Calculated properties

At the r²SCAN, from the optical spectrum level, ThCoIn5 in P4/mmm shows a Drude plasma energy ħω_p of 3.60 eV.
At the r²SCAN, with a core hole level, PbZrS3 in Pnma, no. 62 (element: S) shows an average S 2p3/2 binding energy (core-hole method) of 160.29 eV and a range of S 2p3/2 core-level binding energies across sites of 0.00 eV.
At the HSE06 level, BeSi3P2 in I-4m2, no. 119 shows a theoretical minimum direct band gap of 1.23 eV.
At the Boltzmann equation in r²SCAN level, NaSr2ReO6 in P21/c (temperature: 300) shows a BTE-calculated mean phonon thermal conductivity κ_ph at room temperature using the r²SCAN functional of 2.11 W/(m K), a κ_lat along the lowest-conductivity axis (T = 300 K, BTE, r²SCAN) of 1.80 W/(m K) and a lattice thermal conductivity anisotropy ratio κ_max/κ_min at room temperature (BTE, r2SCAN) of 1.36.